formula  symmetry  case  measured  method  remark  bulk modulus [GPa]
Bi1 Br6 In1 K2  R3  -  -  DFT (PBEsol)  -  16
Nb1 V1 W1  Imma  -  -  hybrid DFT (HSE06)  -  241
Pd7Cu  Fm-3m  -  -  hybrid DFT (HSE06)  -  169
Ba1 Cd1 Ga3  I-4m2  -  -  hybrid DFT (HSE06)  -  47
Ga2 Pd4 Sc1 Zr1  P-6m2  -  -  DFT (PBEsol)  -  150
Ga3 In2 P5  R3m  -  -  PET-OMAD-S (machine-learned potential)  -  71
Cu4AgAl5  P4/mmm  -  -  PET-OMat-S (machine-learned potential)  -  106
Ir1 Pd1 Si1  F-43m  -  -  SOGGA  -  241
InAl6P7  R3m  -  -  DFT (r2SCAN)  -  87
Al1 As5 In4  R3m  -  -  MACE-MPA-0 (machine-learned potential)  -  55
Cu1 Ir3  Cmmm  -  -  SevenNet-l3i5 (machine-learned potential)  -  289
Au2 In1 Pd1  P4/mmm  -  -  DFT (PBEsol)  -  156
perovskite KTaO3  -  relaxed from Pm-3m  bulk modulus 235 GPa (cubic perovskite, adiabatic)  PET-OMAD-S (machine-learned potential)  -  193
Ca2 S3 Y1  P-3m1  -  -  DFT (PBEsol)  -  74
Ag2 Na1 Te2 Tl1  P-3m1  -  -  DFT (PBEsol)  -  33
Co1 Cu2 In1  P4/mmm  -  -  DFT (PBEsol)  -  157
NiCoAl  Cmcm  -  -  DFT (PBEsol)  -  189
Bi2 Br2 S1 Te1  P3m1  -  -  PET-MAD-S 1.6+D3(BJ) (machine-learned potential)  -  22
Al3 Ga1 Te6  P1  -  -  DFT (r2SCAN)  -  26
Hf2 Pt2 Sb1 Tl1  I-42d  -  -  PET-OMAD-S (machine-learned potential)  -  145
CoAl2  Fm-3m  -  -  hybrid DFT (HSE06)  -  128
Pt3 V5  P-4m2  -  -  PET-MAD-S 1.6 (machine-learned potential)  -  223
Al1 As1 Ga6 Sb6  Imm2  -  -  PET-OMAD-S (machine-learned potential)  -  50
Cd2 Hg3 S1 Te4  Cm  -  -  PET-MAD-S 1.6+D3(BJ) (machine-learned potential)  -  43
Co2 Li1 Sn1  Fm-3m  -  -  HSE12s  doubtful: a missing or small moment may come from starting with too little spin, or none  140
Cd4S3O  P-43m  -  -  DFT (PBEsol)  -  70
Mo2 Ni1 Si2  P4/mbm  -  -  hybrid DFT (HSE06)  -  242
Be1 Cd2 Se1 Te2  Imm2  -  -  DFT (PBEsol)  -  50
C1 Hf3 N3 Zr1  I4mm  -  -  PET-OMat-S (machine-learned potential)  -  245
γ′-TiNi3  -  -  -  PET-OMat-S (machine-learned potential)  -  194
S1 Se2 Sr3  P-3m1  -  -  PET-MAD-S 1.6 (machine-learned potential)  -  47
Cs2MoF5  P4/mmm  -  -  PET-OMat-S (machine-learned potential)  not the ground state  19